Simulation summary

The (110) surface of LaYGa2 in P4/mmm (20.5 Å film) was studied in DFT (PBEsol), where its N(E) within ~0.2 eV of EF equals 0.555 states/eV per atom.
The (1 0 0) surface plane of Al3 Pt1 in No. 62 (6.8 Å thick film) was studied in mBEEF (remark: doubtful), where its work function Φ equals 4.21 eV.
Within r2SCAN meta-GGA, Ga1 In1 N3 Sc1 in No. 9 is found to have a lattice parameter along the a axis of 10.28 Å, a cell parameter along the b axis of 5.926 Å and a unit-cell parameter c of 5.372 Å.
As2 Ni1 Sr1 Ti1 in No. 119 was studied in DFT (PBEsol), where its K0 equals 72 GPa.
The neutral point defect Pbᵢ in B6 Ba2 O12 Pb1 in No. 148 (supercell size: 42 atoms) was studied in HSE06 hybrid DFT, where its maximum host-atom displacement equals 1.459 Å.
Fe5Co3PdNi in P4mm was studied in r2SCAN meta-GGA (remark: doubtful: it relaxed to a cell whose proportions differ from the given one's by over 8%), where its heat of formation equals -0.13 eV per atom.
The point defect As(N) (next to 3 Hf and 3 Sc) in Hf3 N8 Sc5 in No. 166 (on 1 of 16 sublattice sites) was studied in optB88-vdW, where its N(E) within ~0.4 eV of EF equals 0.219 states/eV per atom.
Within DFT (PBEsol), the (11-20) surface of Zr3O in P6322 (8.4 Å film) is found to have a work function Φ of 3.42 eV.
The (0 1 0) surface plane of Bi1 Ga1 Se3 in No. 11 (15.6 Å thick film) was studied in DFT-LDA (remark: doubtful: it includes the strain energy of another functional's geometry), where its E_surf equals 0.21 J m-2.
Within r2SCAN meta-GGA, the (0 1 0) surface plane of As1 Ca2 Ga1 Ge1 in No. 11 (8.3 Å thick film) is found to have an E_surf of 0.85 J m-2.
The (11-20) surface plane of Ge1 O6 Pb1 Te1 in No. 149 (10.2 Å thick film) was studied in r2SCAN meta-GGA, where its conduction band minimum below the vacuum level equals 4.52 eV.
Sb substituting for Si (next to 3 Co, 5 Hf and 1 Si) in Hf3CoSi3 in C2/m (16.7% Sb) was studied in DFT-LDA (remark: doubtful: the average over energy may be far from the value at the Fermi level itself, and can even change the other way), where its N(E) within ~0.4 eV of EF equals 0.495 states/eV per atom.
Within DFT-LDA, the neutral point defect Va(Ga) (next to 1 N) in Ga3 N1 P2 in No. 44 (supercell size: 30 atoms) (remark: doubtful: the moment doesn't fit the electron count, so bands are partly filled on this k-mesh) is found to have a total spin moment ms of the cell of 0.788 Bohr magnetons and a maximum atom-resolved spin moment of 0.215 Bohr magnetons.
Ba2LuScAu2Te6 in C2/m was studied in DFT (PBEsol), where its V/N equals 29.5 A^3/atom.
Ag1 Ba2 Cu1 Sb2 Sr2 in No. 115 was studied in HSE06 hybrid DFT, where its photon energy at which the absorption coefficient reaches 10 μm⁻¹ equals 0.928 eV, its reflectance R at λ = 589 nm equals 34.78 %, its index of refraction at 589 nm equals 2.848, its optical extinction coefficient at a wavelength of 589 nm equals 1.631, its index of refraction at 193 nm equals 0.861 and its optical extinction coefficient at a wavelength of 193 nm equals 1.710.
ZrTa2N4 in Cmcm was studied in r2SCAN meta-GGA, where its N(E) within ~0.4 eV of EF equals 0.368 states/eV per atom.
Within PET-OMat-S (machine-learned potential), the (11-20) surface plane of La1 P1 Rh1 in No. 194 (6.1 Å thick film) is found to have an E_surf of 1.22 J m-2.
A neutral Cu interstitial in Sn2Ge5Si5 in P-4m2 (48-atom cell, from the pure elements) was studied in HSE06 hybrid DFT (remark: doubtful: it includes the strain energy of another functional's geometry), where its formation energy E_f equals 1.56 eV.
The (1 0 0) surface plane of Cd1 Mg1 S3 Zn1 in No. 44 (7.9 Å thick film) was studied in HSE06 hybrid DFT, where its computed VBM–CBM gap equals 3.28 eV.
thortveitite-type scandium pyrogermanate in No. 12 was studied in HSEsol, where its computed minimum direct band gap equals 6.293 eV.
Ca2 Cu9 Sr1 in No. 12 was studied in DFT (PBEsol) (remark: doubtful: it relaxed to a cell whose proportions differ from the given one's by over 8%), where its V/N equals 15.9 A^3/atom.
The neutral point defect Ptᵢ in Al2 Mg3 Pt3 in No. 193 (32-atom host supercell, chemical potentials taken from the elemental phases) was studied in DFT-LDA (remark: doubtful: it includes the strain energy of another functional's geometry), where its formation energy E_f equals 0.09 eV.
Within DFT (PBEsol), LaY3Ga4 in P4/mmm is found to have a N(E) within ~0.4 eV of EF of 0.511 states/eV per atom.
Cr3 V3 W2 in No. 166 was studied in mBEEF, where its N(E) within ~0.4 eV of EF equals 0.782 states/eV per atom.
The point defect In(Ag) in Ag1 Au4 in No. 139 (on 1 of 5 sublattice sites) was studied in r2SCAN+SOC, where its N(E) within ~0.4 eV of EF equals 0.268 states/eV per atom.
Sc5Ru4Ga in P4/mmm was studied in r2SCAN meta-GGA, where its computed VBM–CBM gap equals 0.00 eV.
The point defect Au(Zn) (site 1 of 3) in 6H-zinc sulfide (on 1 of 24 sublattice sites) was studied in PBEsol+D3(BJ) (remark: doubtful: the moment doesn't fit the electron count, so bands are partly filled on this k-mesh), where its total spin moment ms of the cell equals 0.555 Bohr magnetons and its maximum atom-resolved spin moment equals 0.154 Bohr magnetons.
Within optB88-vdW, a neutral As vacancy (site 1 of 3) in Sr2MgCu3As4 in P-4m2 (40-atom cell, from the pure elements) (remark: doubtful: it includes the strain energy of another functional's geometry) is found to have a formation energy E_f of 0.58 eV.
Within PBEsol+DMFT, MgV2O4 in I41/amd (remark: not the ground state) is found to have a largest local d moment surviving at long times in the paramagnet of 1.919 Bohr magnetons and a maximum instantaneous local moment of a d shell of 2.138 Bohr magnetons.
Pb2CN2BrCl in Cm was studied in r2SCAN meta-GGA, where its electron effective mass m* equals 0.69 m₀.
Within DFT (PBEsol), Ga1 Ni2 V1 in No. 139 (remark: doubtful) is found to have a unit-cell parameter c of 6.090 Å.
The (10-10) surface plane of Mo6 Nb1 in No. 148 (3.4 Å thick film) was studied in r2SCAN meta-GGA, where its mean nearest-neighbor separation equals 2.452 Å, its distance between the top and bottom atomic planes of the slab equals 2.333 Å and its smallest interatomic separation equals 2.375 Å.